First-principles data

At the r2SCAN+rVV10 level, a stack of α-In2Se3-type In2S3 (fourfold side up), α-In2Se3-type In2S3 (fourfold side up) and α-In2Se3-type In2S3 (fourfold side down) (bottom to top) in AcBbA BaCcB CaAbC stacking (sites lettered from the bottom, anions in capitals) (remark: not checked against measurements; rough, as the gap is nearly or fully closed) shows a share of the conduction band minimum on layer 2 from the bottom of 50 % and a share of the conduction band minimum on layer 3 from the bottom of 47 %. At the ωB97M-V//ωB97X-D3(BJ) level, the gas-phase dissociation SnF4(py)⁻ → SnF4⁻ + pyridine (py: pyridine) (remark: not checked against measurements) shows a dissociation energy at 0 K of 0.26 eV. At the RPBE//rev-vdW-DF2 level, the dissociation of adsorbed HCOOH into adsorbed HCOO and H on F-precovered Mo(110) (10.7 F atoms per nm²) (supercell area of 1.12 nm²) (remark: the layer has a lower arrangement that the search missed; the barrier may be too high, as the path starts above the reactants' lowest state; any barrier to entering the layer is left out) shows an energy of the transition state relative to the gas-phase reactant of 0.33 eV. According to r2SCAN, fluorine interstitial (F_i) in amorphous Ga-Zn oxide with Ga:Zn = 1:5 (-1 charge state, F as fluoride coordinated to one Ga (1.99 Å) and two Zn (2.13, 2.19 Å)) (remark: a learned potential made the glass) has a highest harmonic wavenumber of the defect's atoms, with the host held of 382 cm-1 and a Bader charge of that F of -0.81 e. At the LDA level, antipolar orthorhombic (Pbca) HfO2 with Sn on 37.5% of the cation sites (stress-free, one quasi-random Hf20Sn12O64 cell) (remark: not checked against measurements) shows a shortest edge of the pseudocubic cell of 4.958 Å, a middle edge of the pseudocubic cell of 5.015 Å and a longest edge of the pseudocubic cell of 5.168 Å. According to r2SCAN, an O atom (bonded to 1 In, 2 Ga and 1 Zn; to 2 Ga and 2 Zn without the defect; 2.83 Å from the defect) at interstitial H (charge -1; as a hydroxyl; nearest metals Zn at 2.4 Å, Ga at 2.6 Å, Ga at 2.7 Å, Zn at 3.0 Å and Ga at 3.0 Å) in In-Ga-Zn oxide (amorphous, 1:1:2 metal atomic ratio) (remark: such values missed their lab check; a learned potential made the glass; metals trap two of the electrons, and in HSE06 such forms are almost never as stable as charge +1) has a quadrupole coupling C_Q of ¹⁷O of 3.46 MHz and a field-gradient asymmetry η of 0.84. According to r2SCAN, a freestanding 0.88-nm-thick (111)-oriented thin film of Rh (space group Fm-3m, #225) (thickness of 4 atomic planes) (remark: this method missed its lab check on elements' work functions) has a work function of 5.12 eV. According to r2SCAN+rVV10, hexagonal Al0.67Sc0.33N (layered, basal planes fixed flat) with 12.5% Ca cation-site occupancy and a compensating N-site vacancy fraction of 4.17% (unstressed, disorder represented by a single Al26Sc16Ca6N46 quasirandom cell) has a mean Bader charge of Al of 2.49 e, a mean Bader charge of Sc of 1.88 e, a mean Bader charge of Ca of 1.41 e and a mean Bader charge of N of -2.24 e.